r²SCAN predicts that Ta4V2Ni3Si3 [Amm2] has a decomposition energy (negative if stable) of 85 meV/atom and a DOS(E_F) of 0.73 per eV per atom.

r2SCAN+rVV10 predicts that Cu3Hg2S2Cl3 [C2/m] has a decomposition energy (negative if stable) of 21 meV/atom.

r²SCAN predicts that orthorhombic EuRuGa2 [Cmcm] has a decomposition energy (negative if stable) of 75 meV/atom and a DOS(E_F) of 0.72 per eV per atom.

GGA-PBE gives orthorhombic Ba2CaAs2 [Ibam] a decomposition energy (negative if stable) of 19 meV/atom.

r²SCAN predicts that monoclinic Sc2ZrCl4 [P21/m] has a decomposition energy (negative if stable) of 9 meV/atom.

r²SCAN gives rhombohedral Tl3PrTe4 [R-3m] a decomposition energy (negative if stable) of 47 meV/atom and a DOS(E_F) of 0.28 per eV per atom.

GGA-PBE gives 15R-SiC a decomposition energy (negative if stable) of -204 meV/atom.

r²SCAN gives monoclinic TlRu2O4(PO4) [C2] a decomposition energy (negative if stable) of 61 meV/atom.